Simulation summary

We ran PET-MAD-S 1.6 (machine-learned potential) on TaNbCN (Cm) and found that its bulk modulus K is 256 GPa. When the $\mathrm{V_{Se}}^{×}$ defect in a sheet of GaSe (36-atom supercell) is calculated with PBE, the vertical distance between the top and bottom atoms is 5.083 Å, the avg. 1NN radial relaxation around the defect (+ outward, − inward) is -0.263 Å and the maximum atomic displacement in the host lattice is 0.316 Å. We ran SCAN on the $\mathrm{P_{Si}}$ defect in Si-I (on 1 of 32 sublattice sites) (remark: doubtful: it includes the strain energy of another functional's geometry) and found that its substitutional energy is 0.26 eV. We ran MS2 on Cd$_{5}$S$_{3}$Se$_{2}$(11-20) (R3m, rhombohedral) (6.4 Å slab) and found that its ionisation energy is 5.96 eV. We ran PBEsol on the $\mathrm{V_{Cu}}^{×}$ defect in L1₁-ordered CuPt (32-atom supercell) and found that its electronic density of states near the Fermi level (within about 0.4 eV) is 0.566 states/eV per atom. When the $\mathrm{Ni_{Mn}}^{×}$ defect in FeMnNi (I4mm, tetragonal) (vs. pure elements, 54 atoms/cell) is calculated with PET-OMat-S (machine-learned potential), the E$_{form}$ is -0.23 eV. When MoO$_{9}$Re$_{2}$ (Cmmm, orthorhombic) is calculated with MACE-MPA-0 (machine-learned potential), the polycrystalline shear modulus in the Voigt-Reuss-Hill approximation is 94.04 GPa, the Young's modulus (Voigt–Reuss–Hill average) is 236.4 GPa and the highest Γ-point phonon frequency of the simulation cell is 770.4 cm⁻¹. When As$_{6}$GaIn$_{5}$(010) (Cm, monoclinic) (6.5 Å slab) is calculated with LDA (remark: doubtful: it includes the strain energy of another functional's geometry), the surface formation energy is 0.70 J m-2. We ran PBE on the $\mathrm{N_{O}}$ defect (site 1 of 2) in BaO$_{6}$SrZr$_{2}$ (I-42m, tetragonal) (8.33% N-doped) and found that its theoretical width of the largest electronic gap close to E$_{F}$ is 2.438 eV and its theoretical HOMO-LUMO energy gap ΔE$_{HL}$ is 0.000 eV. When GaIn$_{2}$O$_{6}$Sc (R3, rhombohedral) is calculated with PBEsol, the E$_{f}$ is -2.20 eV per atom. We ran PBE on a neutral Se vacancy (site 2 of 5) in Cd6SSe5 (Cm) (24-atom cell, from the pure elements) and found that its E$_{form}$ is 2.64 eV. When a (001) film of Fe2NiO3 (about 13 Å thick, with Cr for the outermost Fe) is calculated with PBEsol, the work function φ is 2.83 eV. When Ge$_{2}$O$_{6}$Sn (C2, monoclinic) is calculated with MACE-MPA-0 (machine-learned potential), the highest Γ-point phonon frequency of the simulation cell is 873.6 cm⁻¹. When BiScTe$_{3}$ (Cm, monoclinic) is calculated with PBE+D3(BJ), the polycrystalline shear modulus in the Voigt-Reuss-Hill approximation is 23.18 GPa, the Young's modulus (Voigt–Reuss–Hill average) is 57.51 GPa and the Poisson's ratio (Voigt–Reuss–Hill average) is 0.240. When FePd (R-3m) is calculated with PBE, the mean atomic volume is 13.9 Å³/atom. When the $\mathrm{Cu_{i}}^{×}$ defect in BaCd$_{4}$P$_{4}$Sr (C2/m, monoclinic) (vs. pure elements, 30 atoms/cell) is calculated with PBE+D3(BJ) (remark: doubtful: it includes the strain energy of another functional's geometry), the E$_{form}$ is 1.71 eV.